| Formula | Symmetry | Case | experiment | Method | Remark | Result |
|---|---|---|---|---|---|---|
| SiC₇ | P4̄3m, #215 | +2.4% biaxial strain in the (001) plane | - | HSE06 | - | calculated Eg (direct) 3.420 eV |
| Hf₃CoNiSi₃ | Amm2, #38 | +0.8% biaxial strain in the (001) plane | - | PBE | - | density of electronic states g(E) within roughly 0.4 eV on either side of the Fermi level 0.623 states/eV per atom; energy difference ΔE with respect to the unstrained lattice 1.652 meV atom⁻¹; ⟨σ∥⟩ (tension positive) 1.977 GPa |
| BeO | P42/mnm | - | BeO (P63mc): band gap 10.6 eV | GW (G0W0 from PBE) | - | calculated Eg (direct) 9.836 eV |
| Hf4TiC5 | R-3m | - | - | SCAN | - | density of electronic states g(E) within roughly 0.2 eV on either side of the Fermi level 0.129 states/eV per atom |
| W₂S₃Se | Pmm2, #25 | -1% uniaxial strain along [001] | - | HSE06@PBE | - | calculated Eg (direct) 1.704 eV |
| tungsten(IV) telluride (WTe₂) | - | freestanding sheet, -0.75% biaxial strain in its plane | - | HSE06@PBE | doubtful: the step to a band edge, which was taken from another method's bands, may not hold here | E_vac − E_VBM 4.81 eV |
| Ga₄NSb₃ | Amm2, #38 | on the lattice of In4NSb3 | - | LAK | - | density of electronic states g(E) within roughly 0.2 eV on either side of the Fermi level 0.321 states/eV per atom |
| HfTiNb2O8 | I-42m | - | - | MACE-MPA-0 (machine-learned potential) | - | lowest optical-branch frequency at the BZ center (negative for an imaginary mode) 43.84 cm^-1 |
| SiSn | Cm, #8 | +2% biaxial strain in the (001) plane | - | PBEsol | - | energy difference ΔE with respect to the unstrained lattice 7.020 meV atom⁻¹; ⟨σ∥⟩ (tension positive) 2.051 GPa |
| CoCu | Pmm2, #25 | +1.5% biaxial strain in the (001) plane | - | PBEsol | - | density of electronic states g(E) within roughly 0.2 eV on either side of the Fermi level 1.093 states/eV per atom; near-EF spin polarization -68.42 %; maximum atom-resolved spin moment 1.624 Bohr magnetons; ⟨σ∥⟩ (tension positive) 4.985 GPa |
| CsMgBr3 | P63/mmc | - | - | PBEsol | without LO-TO splitting | ω_max(Γ) 328 cm^-1 |
| FeVAs2 | P-3m1 | - | - | PET-OMat-S (machine-learned potential) | without LO-TO splitting | ω_max(Γ) 284 cm^-1 |
| IrAl₅Cu | P6̄m2, #187 | +3% biaxial strain in the (0001) plane | - | PET-OMAD-S (machine-learned potential) | - | V/N 15.3 Å³/atom |
| HfZrTiSiO₈ | P2, #3 | +2% biaxial strain in the (100) plane, other dimensions held | - | LDA | - | effective mass of electrons 1.01 m_0 |
| Hf₂NbMoN₄ | P6̄m2, #187 | +1% biaxial strain in the (0001) plane | - | PBEsol | - | lattice constant a 3.029 angstrom; lattice parameter c 10.91 angstrom; ρ_calc 11.53 g/cm³; avg. NN distance rNN 2.204 angstrom; shortest Nb–neighbor distance in the first coordination shell 2.200 angstrom; distance from niobium to the furthest atom in its first coordination sphere 2.200 angstrom |
| HfTi₂NbSi₈ | Amm2, #38 | +3% biaxial strain in the (001) plane | - | PBEsol | - | density of electronic states g(E) within roughly 0.4 eV on either side of the Fermi level 0.359 states/eV per atom; energy difference ΔE with respect to the unstrained lattice 25.32 meV atom⁻¹; ⟨σ∥⟩ (tension positive) 8.767 GPa |